{"compound": "bare ruthenium(0001) versus amorphous SiO2, OH coverage 4.1 nm⁻²", "system": "initial uptake of tricarbonyl(trimethylenemethane)ruthenium after the inhibitor benzenethiol (100 Pa; a full layer wherever it stays), precursor supplied at 10 Pa", "method": "transition-state theory on optB88-vdW//r2SCAN+rVV10 (no better than guessing on published processes)", "remark": "r2SCAN+rVV10 missed its lab check on sticking probabilities; first steps on ideal surfaces, not a film's selectivity; one patch of a glass that a learned potential made; the reference surface relaxed to a lower form; the slab has a lower form; this approach missed its lab check on selectivity; uptake on Ru(0001) is rough", "log10 of the Ru(0001)/SiO2 uptake rate ratio at 150 °C": -3.6}